[HSE06] Dy3Ga5O12 (dysprosium gallium garnet) [No. 230] (remark: 4f levels left out): calculated bandgap energy = 5.29 eV
[r²SCAN] chalcopyrite magnesium silicon phosphide: r2SCAN phonon thermal conductivity in the a direction at 300 K from Boltzmann transport theory = 26.64 W/mK, b-axis lattice thermal conductivity at 300 K from the Boltzmann transport equation with r2SCAN = 26.64 W/mK, r2SCAN BTE lattice thermal conductivity along c at 300 K = 26.03 W/mK, Λ at κ_cum/κL = 0.5 (r2SCAN phonon BTE, 300 K) = 202.3 nm, average lattice thermal conductivity κL at 300 K without isotope scattering (Boltzmann transport equation, r2SCAN) = 27.05 W/mK, 4ph scattering rate Γ_4ph normalised by the total rate for heat-carrying modes at 300 K (BTE with r2SCAN force constants) = 6.4 %
[r²SCAN] Fe2Rh5Ge [No. 123]: largest local moment = 3.41 μB, Js = 0.81 T, modulus of the electron spin polarization P(EF) = 6 %, min(E_non-FM) − EFM = 15 meV per magnetic atom
[r²SCAN] HfTi2C3 (103) [No. 71]: surface formation energy = 1.77 J/m2
[Boltzmann equation in r2SCAN] LiCrGeO4 [P4122], temperature: 300: mean phonon Γ/ω at 300 K (r2SCAN BTE) = 0.70 %, ratio of coherence conductivity κc to total lattice thermal conductivity κL at 300 K (BTE with the r2SCAN functional) = 2.00 %
[the Bethe-Salpeter equation (on r2SCAN's bands, from G0W0's gap)] α-lithium orthoborate: calculated E_opt (lowest bright exciton, QP gap from G0W0) = 8.37 eV
[r2SCAN+rVV10] Ag2SnF8 [No. 12]: largest local moment = 0.54 μB, Js = 0.00 T, min(E_non-FM) − EFM = -4 meV per magnetic atom
[a fit to the RPA's screening (on r2SCAN's bands)] wurtzite-stannite copper cadmium germanium sulfide [No. 31]: inverse screening length = 1.27 Å⁻¹
[Boltzmann equation in r2SCAN, with P's mass set to 74.9] SrP [No. 189], temperature: 300, mass of: P, mass: 74.9: κl,avg (300 K, BTE, r2SCAN, mass of one element modified) = 4.19 W/mK, lattice thermal conductivity along the most conductive direction at 300 K (BTE, r2SCAN, atomic mass of one element changed) = 4.24 W/mK, smallest principal component of the lattice thermal conductivity tensor at 300 K from the Boltzmann transport equation with r²SCAN and a modified mass for one element = 4.09 W/mK, ratio of maximum to minimum directional lattice thermal conductivity at 300 K from the Boltzmann transport equation with r2SCAN and an altered atomic mass for one element = 1.04, direction-averaged κL at 300 K without isotope scattering (r2SCAN phonon BTE, modified atomic mass for one element) = 4.21 W/mK, mean relative phonon linewidth at 300 K (BTE, r2SCAN, one element's mass changed) = 1.15 %
[r²SCAN] Y6MgNi2 [No. 71]: shear modulus μ = 19 GPa, Young's modulus (Y) = 52 GPa
[full matrix elements in PBEsol, on HSE06's bands] NdInO3 (neodymium indate) [No. 62]: electron mobility calculated with full electron–phonon matrix elements = 90 cm²/Vs
[r2SCAN, with HSE06's ε∞] Sr3VO6 [No. 36]: highest Γ-point phonon frequency including LO–TO splitting = 863 cm^-1
[r2SCAN+rVV10] Cu2ZnSiSe4 (copper zinc silicon selenide) [No. 31]: net magnetization = 0.00 μB/atom
[r²SCAN] Ca3BiO6 (12-32) [No. 148]: surface formation energy = 0.65 J/m2
[r2SCAN+rVV10] Bi2AlSe4Br [No. 12]: net magnetization = 0.00 μB/atom
[r²SCAN] SrPdGa3 [No. 63]: intermediate-to-maximum principal plasma frequency ratio = 0.91, solar absorptance of a flat surface = 38 %, daylight transmittance at a film thickness of 10 nm = 27 %, −Re(ε)/Im(ε) at a wavelength of 300 nm = 0.19, reflectance at 300 nm = 48 %, reflectance difference between polarizations at 300 nm = 11 points